Computed values

Within r2SCAN+U, PbNiIn2O6 (#146) is found to have a magnitude of the Ni spin magnetic moment with spin-orbit coupling of 1.70 μB. Within r2SCAN+rVV10, C7H7NO5 (#14) is found to have a minimum hydrogen–oxygen bond distance d_min of 1.01 angstrom, a minimum carbon–hydrogen bond distance d_min of 1.08 angstrom, a minimum carbon–oxygen bond distance d_min of 1.21 angstrom and a minimum carbon–nitrogen bond distance d_min of 1.37 angstrom. In2S3 (#109) was studied in r2SCAN+rVV10, where its m* of holes parallel to the (001) plane equals 1.2 m₀ and its mh* (∥ c) equals 4.4 m₀. Within HSE, Zn2MnBr6 (#72) is found to have a largest unsigned sphere-projected magnetic moment among manganese sites of 4.45 μB. YGa2Sn (#123) was studied in r²SCAN, where its intraband plasma frequency equals 7.05 eV, its Fermi-surface rms average of vF equals 9.49 ×10⁵ m/s, its bulk resistivity × electron mean free path equals 10.4 ×10⁻¹⁶ Ω m², its minimum unscreened plasma frequency equals 6.70 eV, its largest principal plasma frequency equals 7.22 eV and its resistivity–mean free path product along the best axis equals 10.0 ×10⁻¹⁶ Ω m². Within r²SCAN, Mg2Ir2Ga3 (#12) (remark: metallic, and in good metals electrons carry most of the heat) is found to have a B/G of 2.19, a longitudinal elastic wave velocity (vl) of 4.28 km s⁻¹, a transverse sound velocity of 2.28 km s⁻¹, a Debye velocity of 2.55 km s⁻¹, a θD of 296 K and a minimum lattice thermal conductivity κ_min of 0.75 W/m·K. Sr5Sn2As6 (#55) was studied in r2SCAN+rVV10, where its bulk modulus equals 45 GPa. Within r2SCAN+rVV10, SrSn2Cl6·5H2O (#15) is found to have a heat of formation of -1.36 eV atom⁻¹. Mn8O13F3 (#6) was studied in r2SCAN+U, where its electron density-of-states effective mass equals 3.2 m₀, its CB effective density of states at 300 K equals 1.5e+20 cm^-3, its energy separation to the next conduction band of the same spin equals 0.06 eV, its mh equals 2.3 m₀, its mh* (DOS) equals 3.9 m₀ and its VB effective density of states at 300 K equals 2e+20 cm^-3. C6H10Cu4I4N8S2 (#2) was studied in r2SCAN+rVV10, where its B/G equals 2.03, its longitudinal elastic wave velocity (vl) equals 2.87 km s⁻¹, its transverse sound velocity equals 1.56 km s⁻¹, its Debye velocity equals 1.74 km s⁻¹, its θD equals 213 K and its minimum lattice thermal conductivity κ_min equals 0.56 W/m·K. CsTiF4 (#129) was studied in r2SCAN+U, where its mean Bader basin volume V_Bader of Cs equals 33.3 Å³, its mean Bader basin volume V_Bader of Ti equals 8.1 Å³ and its mean Bader basin volume V_Bader of F equals 15.4 Å³. C10H2Ag4O8 (#14) was studied in r2SCAN+rVV10, where its ⟨q_Bader⟩(Ag) equals 0.68 e, its ⟨q_Bader⟩(H) equals 0.13 e, its ⟨q_Bader⟩(C) equals 0.68 e and its ⟨q_Bader⟩(O) equals -1.22 e. Within r²SCAN, Rb2Mg(TeO3)2 (#166) is found to have a mean Bader basin volume V_Bader of Rb of 24.6 Å³, a mean Bader basin volume V_Bader of Mg of 5.0 Å³, a mean Bader basin volume V_Bader of Te of 18.1 Å³ and a mean Bader basin volume V_Bader of O of 17.2 Å³. Rb2CuV2O4(PO4)2 (#14) was studied in r²SCAN, where its stiffness matrix element C11 equals 76.0 GPa, its stiffness matrix element C12 equals 22.9 GPa, its stiffness matrix element C13 equals 21.5 GPa, its stiffness matrix element C22 equals 67.1 GPa, its stiffness matrix element C23 equals 30.8 GPa and its stiffness matrix element C33 equals 86.3 GPa. Ta2RhS6 (#12) was studied in r2SCAN+rVV10, where its Re(ε) at 633 nm equals 10 and its imaginary dielectric function ε2(633 nm) equals 5.6. Mg2RhSi3 (P63/mmc) was studied in r²SCAN, where its heat of formation equals -0.30 eV atom⁻¹. Pu2P3N7 (#18) was studied in r²SCAN, where its Pu local moment equals 4.42 μB. Ti3SiC (#63) was studied in r²SCAN, where its Ti 3d projected DOS at the Fermi level (states/eV per Ti atom) equals 0.89, its Si 3p projected DOS at the Fermi level (states/eV per Si atom) equals 0.15 and its C 2p projected DOS at the Fermi level (states/eV per C atom) equals 0.059. Within r2SCAN+U, BaTiF5 (C2/c) is found to have a total magnetic moment per atom of 0.00 μ_B/atom. The 119Sn Mössbauer spectrum of Mn2SnTe4 (Pnma) was studied in r2SCAN+rVV10, where its Sn IS vs. CaSnO3 or SnO2 equals 1.96 mm/s, its quadrupole splitting ΔEQ of Sn equals 0.07 mm/s, its electric field gradient Vzz at Sn equals -0.78 ×10²¹ V/m² and its electric field gradient asymmetry η at the tin nucleus equals 0.39. Within r2SCAN+rVV10 shifted to the HSE06 gap, Zr(SO4)2·4H2O (Fddd) is found to have a na(589 nm) of 1.64, a refractive index nb at 589 nm of 1.69 and an index of refraction along c at a wavelength of 589 nm of 1.69. Measurements on it find a refractive index of 1.646 (zircosulfate, orthorhombic, at 589 nm). ZrPdGa5 (#123) was studied in r²SCAN, where its absorption cross section per unit volume of a small sphere in water from 400 to 700 nm equals 13 μm²/μm³ and its absorption cross section per unit volume of a small sphere in water from 700 to 1350 nm equals 4.3 μm²/μm³. BaCo3(CO3)4 (R3) was studied in r2SCAN+U, where its electric field gradient Vzz at Ba equals -9.86 ×10²¹ V/m², its electric field gradient asymmetry η at the barium nucleus equals 0.00, its magnitude of the Ba quadrupole coupling constant equals 56.3 MHz, its Ba NQR frequency ν_NQR (highest line) equals 28.1 MHz, its electric field gradient Vzz at Co equals 9.36 ×10²¹ V/m² and its electric field gradient asymmetry η at the cobalt nucleus equals 0.23. α-K2Hg3Ge2S8 was studied in r²SCAN, where its r2SCAN band gap without spin-orbit coupling equals 1.75 eV. Measurements on it find a band gap of 2.64 eV (α, orthorhombic).